When monoclinic Ca3PbBr6Cl2 in C2/m is calculated with r²SCAN+rVV10, the Pb 6s electron count per atom (filled states) is 2.0, the occupied Pb 6s band center relative to the valence band maximum is -6.24 eV, the Pb 6p electron count per atom (filled states) is 1.4, the Br 4p electron count per atom (filled states) is 5.6, the occupied Br 4p band center relative to the valence band maximum is -1.71 eV and the Cl 3p electron count per atom (filled states) is 5.8.
When Ag2O3 in Fdd2 is calculated with GW (G0W0@r²SCAN), the quasiparticle weight at the valence band maximum is 0.64 and the quasiparticle weight at the conduction band minimum is 0.70.
We ran r2SCAN meta-GGA on tetragonal Mg2PdAu in P4/mmm and found that its Drude plasma energy ħΩ_p is 7.75 eV, its rms band velocity at the Fermi level is 11.2 ×10⁵ m/s, its ρ·λ is 9.49 ×10⁻¹⁶ Ω m², its ω_p,min is 7.75 eV, its ω_p,max is 7.77 eV and its product of resistivity and electron mean free path along the most favourable axis is 9.36 ×10⁻¹⁶ Ω m².
We ran r2SCAN meta-GGA on orthorhombic Li2LaTcN4 in Pmn21 and found that its volume per atom is 12.9 A^3/atom.
When (O2)RuF5 in Immm is calculated with r²SCAN+rVV10, the average net Bader charge per Ru atom is 2.48 e, the average net Bader charge per O atom is 0.07 e and the average net Bader charge per F atom is -0.52 e.
We ran r2SCAN meta-GGA on CeNi2Al3 in P6/mmm and found that its shear elastic modulus is 77.5 GPa, its E is 190 GPa, its Poisson's ratio is 0.22, its mass per unit volume is 5.82 g/cm^3, its bulk modulus is 114 GPa and its Ranganathan–Ostoja-Starzewski anisotropy index is 0.06.
We ran r²SCAN+rVV10 on rhombohedral TlAgB2Br8 in R-3 and found that its conduction-band density-of-states effective mass is 0.69 m_e, its N_c at 300 K is 1.4e+19 per cm³, its E_CB2 − E_CB1 is 0.75 eV, its m_h* is 3.8 m_e, its hole DOS effective mass is 11 m_e and its N_v at 300 K is 8.7e+20 per cm³.
We ran r2SCAN meta-GGA on rhombohedral Ca4Ag2AuZn in R-3m and found that its reflectance at a wavelength of 450 nm is 47 %, its reflectance at a wavelength of 550 nm is 47 %, its reflectance at a wavelength of 633 nm is 53 % and its reflectance at a wavelength of 650 nm is 57 %.